DFT results

LAK on r2SCAN geometries gives an In atom (bonded to 5 O; to 6 O without the defect; 2.35 Å from the defect) at an O vacancy (charge +2; the missing O was bonded to 2 In and 1 Ga; nearest metals In at 2.4 Å, Ga at 2.5 Å, In at 2.6 Å, Ga at 3.2 Å and In at 3.4 Å) in low-density amorphous InGaZnO$_4$ (5.24 g/cm³) (remark: such values missed their lab check, which had only other elements; a learned potential made the glass) a nuclear quadrupole interaction constant C_Q(¹¹⁵In) of 91 MHz.